With GGA-PBEsol, we obtain for Pb6CdTe7 (I4/mmm) a volume of 32.5 Å^3/atom.

Calculations on monoclinic Sn3HfSSe7 (Cm) (uniaxially strained by +1% along [010], zero transverse strain) with HSE yield a computed direct band gap of 0.999 eV.

Calculations on tetragonal Sc4ZrFe5 (P4/mmm) with LDA yield a lowest Γ-point phonon frequency excluding acoustic modes (imaginary reported as negative) of 52.03 cm^-1.

With HSE, we obtain for rhombohedral ordered Hg0.4Zn0.6S (R3m) a computed energy gap of 1.61 eV.

Calculations on LaCdIn2Al4 (P4/mmm) (-1.5% uniaxial strain along [110]) with r²SCAN yield a volume of 23.1 Å^3/atom.

With r²SCAN, we obtain for tetragonal LaMnAl6 (P4/mmm) (FM state) a lattice parameter along the a axis of 4.273 Å, a c of 8.581 Å, a crystallographic density Dx of 3.770 g cm⁻³ and an avg. NN distance rNN of 2.649 Å.

Calculations on hexagonal Fe6BP2 (P-62m) (ISPIN = 1) with r²SCAN yield a volume of 9.8 Å^3/atom.

Calculations on tetragonal DyMnSb2 (P4/nmm) with r²SCAN yield a volume of 25.1 Å^3/atom.

With r²SCAN, we obtain for orthorhombic Hf4Ir (Ibam) (at the lattice parameters of Hf4Co) a mean density of states in a window of roughly ±0.2 eV centred on EF of 0.939 states/eV per atom.

With WC, we obtain for hexagonal PtCu6Pb (P-6m2) (remark: doubtful: it includes the strain energy of another functional's geometry) a formation energy of 0.09 eV/atom.

Calculations on hexagonal Nb2CrB6 (P6/mmm) with GGA-PBEsol yield a crystallographic density Dx of 6.470 g cm⁻³, an avg. NN distance rNN of 1.949 Å, a lattice parameter along the a axis of 5.280 Å, a c of 3.218 Å and an average Nb-site bond length (12 nearest neighbors) of 2.395 Å.

Calculations on tetragonal SrAu2F12 (strontium hexafluoroaurate) (P-4m2) with PET-MAD-S 1.6+D3(BJ) (machine-learned potential) (remark: without LO-TO splitting) yield a highest optical phonon frequency at Γ of 648 cm^-1.

With SCAN, we obtain for rhombohedral La2MnFeO6 (R-3) a mean density of states in a window of roughly ±0.2 eV centred on EF of 0.169 states/eV per atom, a spin polarisation of the electronic states near the Fermi level of -99.02 % and a largest atomic spin magnetic moment of 3.585 Bohr magnetons.

With GGA-PBEsol, we obtain for Ca5Cd2 (C2/c) a formation energy of -0.19 eV/atom.

With GGA-PBEsol, we obtain for tetragonal Pr2Ti2O5S2 (I4/mmm) a magnetic moment per atom of 0.36 μB/atom.

Calculations on tetragonal MnFe8Co3Pd4 (P4mm) with PET-OMat-S (machine-learned potential) (remark: without LO-TO splitting) yield a highest optical phonon frequency at Γ of 248 cm^-1.

With GGA-PBEsol, we obtain for SbGaO2S (P4mm) a lowest Γ-point phonon frequency excluding acoustic modes (imaginary reported as negative) of 71.94 cm^-1, an average ε∞ of 8.041, a polarization-averaged long-wavelength refractive index of 2.836 and an optical anisotropy Δn (ne − no) of -0.469.

Calculations on trigonal Ta2Sn3S10 (P-3m1) with LDA (remark: doubtful: it includes the strain energy of another functional's geometry) yield a formation energy of -0.86 eV/atom.

Calculations on LaCrCl2F4 (I4/mmm) (spins alternating (001) planes) with r²SCAN-L yield a largest atomic spin magnetic moment of 2.771 Bohr magnetons.

With r²SCAN+rVV10, we obtain for Li2MoTe4 (I-42m) a lattice parameter along the a axis of 6.455 Å, a c of 10.94 Å, a crystallographic density Dx of 4.519 g cm⁻³, an avg. NN distance rNN of 2.601 Å, a minimum first-shell coordination distance d_min of Mo of 2.539 Å and a maximum first-shell bond length around molybdenum of 2.539 Å.

Calculations on monoclinic FeBiTe (P2_1/c) with WC (remark: doubtful: the gap is so narrow that the bands may be inverted) yield a CBM effective mass of 0.82 m₀.

With SG4, we obtain for monoclinic Hf4N3 (C2/m) (biaxial ε∥ = -1%, (001) plane) a volume of 12.7 Å^3/atom.

With GGA-PBEsol, we obtain for tetragonal TaMoCo5Ru (P4/mmm) a computed energy gap of 0.00 eV.

Calculations on trigonal SnGeSi4 (P-3m1) with MS1 yield a formation energy of 0.12 eV/atom.